Within RPBE, rutile ruthenium dioxide is found to have a lowest zone-centre optic mode frequency (negative when imaginary) of 181.3 cm⁻¹.

Sr6GeN2S (P4/mmm) was studied in PET-MAD-S 1.6 (machine-learned potential), where its lowest zone-centre optic mode frequency (negative when imaginary) equals -67.18 cm⁻¹.

B2NP (P-6m2) was studied in rev-vdW-DF2, where its lowest zone-centre optic mode frequency (negative when imaginary) equals -224.0 cm⁻¹.

Within SevenNet-0 (machine-learned potential), KLaZr2O6 (Pmm2) is found to have a lowest zone-centre optic mode frequency (negative when imaginary) of 40.82 cm⁻¹.

Within PET-OMat-S (machine-learned potential), RbAu4Al6 (P-6m2) is found to have a lowest zone-centre optic mode frequency (negative when imaginary) of 48.68 cm⁻¹.

HgZn3S4 (Pm) (biaxial ε∥ = +2%, (010) plane) was studied in Stillinger-Weber (force field), where its lowest zone-centre optic mode frequency (negative when imaginary) equals 67.71 cm⁻¹.

Within MACE-MPA-0 (machine-learned potential), Mn3HgSeSTe2 (P3m1) is found to have a lowest zone-centre optic mode frequency (negative when imaginary) of 23.96 cm⁻¹.

Within optB88-vdW, AsBi3 (Cm) is found to have a lowest zone-centre optic mode frequency (negative when imaginary) of 33.08 cm⁻¹.

titanium orthosilicate (TiSiO4) (F-43m) (sheared by +2.4% between the [110] and [001] axes) was studied in PBE, where its lowest zone-centre optic mode frequency (negative when imaginary) equals -26.58 cm⁻¹.

Within CHGNet 0.3.0 (machine-learned potential), CsCl-type LaHg (biaxial ε∥ = +1.5%, (001) plane) is found to have a lowest zone-centre optic mode frequency (negative when imaginary) of 61.53 cm⁻¹.

Cr2Ga (I4/mmm) (lattice fixed to that of Cr2Al) was studied in r2SCAN, where its lowest zone-centre optic mode frequency (negative when imaginary) equals 210.2 cm⁻¹.

A freestanding sheet of CoC2N2S2 (+6% in-plane uniaxial strain perpendicular to the shortest lattice vector) was studied in MACE-MPA-0 (machine-learned potential), where its lowest zone-centre optic mode frequency (negative when imaginary) equals 151.2 cm⁻¹.

wurtzite CdSe (P63mc) (+2.25% shear strain between [11-20] and [1-100]) was studied in PET-OMat-S (machine-learned potential), where its lowest zone-centre optic mode frequency (negative when imaginary) equals 36.78 cm⁻¹.

Co4NiAl5 (P4/m) was studied in SevenNet-0 (machine-learned potential), where its lowest zone-centre optic mode frequency (negative when imaginary) equals 133.3 cm⁻¹.

Zr2VN3 (P-3m1) was studied in PET-OMat-S (machine-learned potential), where its lowest zone-centre optic mode frequency (negative when imaginary) equals 135.3 cm⁻¹.

In2NAs (Pmn21) was studied in MACE-MPA-0 (machine-learned potential), where its lowest zone-centre optic mode frequency (negative when imaginary) equals 42.87 cm⁻¹.